First-principles data

According to r²SCAN, AlH6Ti (R-3) (remark: doubtful: it relaxed to a cell whose proportions differ from the given one's by over 8%) has a lowest ω_opt(Γ) (< 0 if imaginary) of -263.0 1/cm.
According to HSE, Au2CoRu (I-4m2) has a lowest ω_opt(Γ) (< 0 if imaginary) of 109.3 1/cm.
According to HSE, Pt2W (Immm) (at 12 GPa) has a lowest ω_opt(Γ) (< 0 if imaginary) of 122.6 1/cm.
At the r²SCAN level, Al2Co3Nb (P4/mmm) (at 5 GPa) shows a lowest ω_opt(Γ) (< 0 if imaginary) of 143.9 1/cm.
At the PET-OMAD-S (machine-learned potential) level, Ba2AgAuO4 (C2/m) (+1.12% shear strain between [100] and [001]) shows a lowest ω_opt(Γ) (< 0 if imaginary) of 31.06 1/cm.
At the EAM (force field) level, AlNi5 (Cmmm) (-1.5% [001] uniaxial strain) shows a lowest ω_opt(Γ) (< 0 if imaginary) of 189.8 1/cm.
According to rVV10, TeO2 (C2/c) has a lowest ω_opt(Γ) (< 0 if imaginary) of 102.1 1/cm.
At the MACE-MPA-0 (machine-learned potential) level, Ru2Si (Fm-3m) shows a lowest ω_opt(Γ) (< 0 if imaginary) of 122.3 1/cm.
At the GGA-PBEsol level, NiAs-type CuSn (P6_3/mmc) (biaxially strained by +2.4% in the (10-10) plane, cell otherwise fixed) shows a lowest ω_opt(Γ) (< 0 if imaginary) of 102.5 1/cm.
According to GGA-PBEsol, alpha-N4Si3 (P31c) (+4.5% [0001]/[11-20] shear strain) has a lowest ω_opt(Γ) (< 0 if imaginary) of 189.6 1/cm, a one-third of the trace of the high-frequency dielectric tensor of 4.346 and a direction-averaged n(0) of 2.085. When unstrained N4Si3 (amorphous) is measured, the electronic permittivity is 3.8. When unstrained N4Si3 (α, P31c) is measured, the refractive index is 2.1 (single crystal).
According to GGA-PBEsol, LaPb2S3 (P-3m1) has a lowest ω_opt(Γ) (< 0 if imaginary) of 48.37 1/cm.
At the GGA-PBEsol level, Ag4CaMg2Sr5 (I4/mmm) shows a lowest ω_opt(Γ) (< 0 if imaginary) of 37.45 1/cm.
At the SevenNet-0 (machine-learned potential) level, C2GaO6Rb (R-3) shows a lowest ω_opt(Γ) (< 0 if imaginary) of 66.86 1/cm.
At the GGA-PBEsol level, ZnTl2Cl2 (I4/mmm) shows a lowest ω_opt(Γ) (< 0 if imaginary) of -32.70 1/cm, a one-third of the trace of the high-frequency dielectric tensor of 4.937 and a direction-averaged n(0) of 2.222.
At the GGA-PBEsol level, As6Ga5In3P2 (R3m) (biaxially strained by +1.6% in the (0001) plane, cell otherwise fixed) shows a lowest ω_opt(Γ) (< 0 if imaginary) of 26.39 1/cm.
According to PET-OMat-S (machine-learned potential), Be2GeP4Si (I-4) has a lowest ω_opt(Γ) (< 0 if imaginary) of 161.4 1/cm, a mean κ_lat (T = 300 K) of 69.17 W/(m·K), a 300 K lattice thermal conductivity (LTC) transverse to the c axis of 71.37 W/(m·K), a lattice thermal conductivity κL along c at 300 K of 64.76 W/(m·K) and a directionally averaged lattice thermal conductivity at 300 K without isotope scattering of 76.77 W/(m·K).
According to GGA-PBEsol, Ba2LaS3 (P-3m1) (lattice fixed to that of Ca2LaS3) has a lowest ω_opt(Γ) (< 0 if imaginary) of 111.7 1/cm.
According to r²SCAN, ordered Al0.5Sc0.5N (C2/m) has a lowest ω_opt(Γ) (< 0 if imaginary) of 180.4 1/cm, a one-third of the trace of the high-frequency dielectric tensor of 7.164 and a direction-averaged n(0) of 2.677.
At the PET-OMat-S (machine-learned potential) level, Ga2MoRh3 (P4/mmm) shows a lowest ω_opt(Γ) (< 0 if imaginary) of 84.95 1/cm.
According to r²SCAN, CoFe2 (Fd-3m) (lattice fixed to that of Fe2Pd) has a lowest ω_opt(Γ) (< 0 if imaginary) of -42.57 1/cm.
At the optB88-vdW level, RuPt2Zn (P4/mmm) shows a lowest ω_opt(Γ) (< 0 if imaginary) of 95.03 1/cm.
At the PET-MAD-S 1.6 (machine-learned potential) level, L12 PtPd3 (Pm-3m) shows a lowest ω_opt(Γ) (< 0 if imaginary) of 134.2 1/cm.
At the GGA-PBEsol level, GaTaV2 (P4/mmm) shows a lowest ω_opt(Γ) (< 0 if imaginary) of 157.5 1/cm, a phonon-induced electrical resistivity parallel to the basal plane at 300 K of 28.70 μΩ·cm, a phonon contribution to the c-axis resistivity at 300 K of 24.59 μΩ·cm, an electron-phonon interaction constant lambda of 0.290 and an electronic MFP λe (T = 300 K) of 5.816 nm.
At the rVV10 level, AsCoS4 (C2/m) shows a lowest ω_opt(Γ) (< 0 if imaginary) of 134.0 1/cm.